crystal, space group, case, functional, maximum PF/τ at 300 K [×10¹⁰ W/(m K² s)], maximum PF/τ at 600 K [×10¹⁰ W/(m K² s)], maximum PF/τ at 900 K [×10¹⁰ W/(m K² s)]
CuHfInS4, Imma, electron carriers, HSE06+SOC, 3.2, 10, 20